DFT results

Q: What does B3LYP-D4/C-PCM with no outer waters give for [Ru(C9H6NO)(H2O)4]²⁺(aq) (octahedral, doublet, ligand bound by 1 phenolic O and 1 ring N; ligand, in any protonation state: 8-hydroxyquinolinate)?
A: The maximum harmonic frequency ω_max is 3803 cm-1.

Task: estimate the B3LYP-D4/C-PCM with no outer waters result for [SiF4(H2O)2] in water (singlet state, octahedral geometry).
Answer: maximum harmonic frequency ω_max 3788 cm-1

Task: estimate the B3LYP-D4/C-PCM with no outer waters result for the MoCl(OH)5²⁻ ion in water solution (oct., spin mult. 3).
Answer: maximum harmonic frequency ω_max 3787 cm-1

Q: What does B3LYP-D4/C-PCM with no outer waters give for the PdCl4²⁻ ion in water solution (square-planar configuration, multiplicity 1)?
A: The maximum harmonic frequency ω_max is 292 cm-1.

Q: What does B3LYP-D4/C-PCM with no outer waters give for [TeF(OH)3(H2O)] in water (distorted square pyramid, spin multiplicity 1)?
A: The maximum harmonic frequency ω_max is 3834 cm-1.

Task: estimate the B3LYP-D4/C-PCM with no outer waters result for aqueous [Ag(C3H4N2)(OH)] (linear, singlet, ligand bound by 1 ring N, protonated at ring N; ligand, in any protonation state: pyrazole).
Answer: maximum harmonic frequency ω_max 3799 cm-1

Task: estimate the B3LYP-D4/C-PCM with no outer waters result for [YF2(H2O)6]⁺(aq) (dodecahedral, S = 0).
Answer: maximum harmonic frequency ω_max 3845 cm-1

Q: What does B3LYP-D4/C-PCM with no outer waters give for [In(C7H5O3)(OH)(H2O)4]⁺(aq) (octahedral, singlet, ligand bound by 1 carboxyl O, protonated at phenolic O; ligand, in any protonation state: salicylate)?
A: The maximum harmonic frequency ω_max is 3810 cm-1.

Task: estimate the B3LYP-D4/C-PCM with no outer waters result for [Zn(C6H5O7)(H2O)3]- in aqueous media (octahedral, singlet, ligand bound by 1 alcohol OH and 2 carboxyl O, protonated at coordinated alcohol O; ligand, in any protonation state: citrate).
Answer: maximum harmonic frequency ω_max 3826 cm-1

Task: estimate the B3LYP-D4/C-PCM with no outer waters result for the VF4(H2O)2²⁻ ion in water solution (distorted octahedral, quartet).
Answer: maximum harmonic frequency ω_max 3805 cm-1

Task: estimate the B3LYP-D4/C-PCM with no outer waters result for [Ag(NH3)4]⁺(aq) (singlet with a tetrahedral ligand arrangement).
Answer: maximum harmonic frequency ω_max 3583 cm-1

Q: What does B3LYP-D4/C-PCM with no outer waters give for [NiF3(H2O)3] in water (octahedrally coordinated, doublet spin state)?
A: The maximum harmonic frequency ω_max is 3813 cm-1.

Task: estimate the B3LYP-D4/C-PCM with no outer waters result for [Ag(H2O)5]⁺(aq) (trigonal-bipyramidal geometry, singlet state) (remark: a structure keeps a stray imaginary mode).
Answer: maximum harmonic frequency ω_max 3843 cm-1

Q: What does B3LYP-D4/C-PCM with no outer waters give for [Ru(C3H4N2)(OH)(H2O)4]²⁺(aq) (octahedral, doublet, ligand bound by 1 ring N, protonated at ring N; ligand, in any protonation state: pyrazole)?
A: The maximum harmonic frequency ω_max is 3804 cm-1.

Task: estimate the B3LYP-D4/C-PCM with no outer waters result for [RuF6(H2O)] in water (pentagonal bipyramidal, triplet).
Answer: maximum harmonic frequency ω_max 3682 cm-1

Q: What does B3LYP-D4/C-PCM with no outer waters give for [Co(CH2N5)2(H2O)4] in water (octahedral, quartet, ligand bound by 2 ring N; ligand, in any protonation state: 5-aminotetrazolate)?
A: The maximum harmonic frequency ω_max is 3825 cm-1.

Q: What does B3LYP-D4/C-PCM with no outer waters give for the triply charged cation [Ga(NH3)4(H2O)2]³⁺ in water (singlet state, octahedral geometry)?
A: The maximum harmonic frequency ω_max is 3805 cm-1.

Task: estimate the B3LYP-D4/C-PCM with no outer waters result for [BiCl4(H2O)2]- in aqueous media (singlet state, octahedral geometry).
Answer: maximum harmonic frequency ω_max 3824 cm-1

Q: What does B3LYP-D4/C-PCM with no outer waters give for [Ga(C3H5O3)(H2O)4]²⁺(aq) (octahedral, singlet, ligand bound by 1 alcohol OH and 1 carboxyl O, protonated at coordinated alcohol O; ligand, in any protonation state: L-lactate)?
A: The maximum harmonic frequency ω_max is 3789 cm-1.

Q: What does B3LYP-D4/C-PCM with no outer waters give for aqueous [Ga(NO3)2(H2O)4]⁺ (octahedral, singlet, ligand bound by 2 O; ligand, in any protonation state: nitrate)?
A: The maximum harmonic frequency ω_max is 3785 cm-1.

Q: What does B3LYP-D4/C-PCM with no outer waters give for [Fe(CN)3(H2O)3] in water (octahedral, doublet, ligand bound by 3 C; ligand, in any protonation state: cyanide)?
A: The maximum harmonic frequency ω_max is 3801 cm-1.

Q: What does B3LYP-D4/C-PCM with no outer waters give for [Cu(OH)(H2O)] in water (linear, S = 0)?
A: The maximum harmonic frequency ω_max is 3800 cm-1.

Q: What does B3LYP-D4/C-PCM with no outer waters give for [GeCl2(OH)2(H2O)] in water (trigonal-bipyramidal geometry, singlet state)?
A: The maximum harmonic frequency ω_max is 3789 cm-1.

Q: What does B3LYP-D4/C-PCM with no outer waters give for [Sc(HO2)(H2O)5]²⁺(aq) (distorted pentagonal bipyramidal, singlet, ligand bound by 1 O and 1 OH, protonated at coordinated O; ligand, in any protonation state: peroxide)?
A: The maximum harmonic frequency ω_max is 3837 cm-1.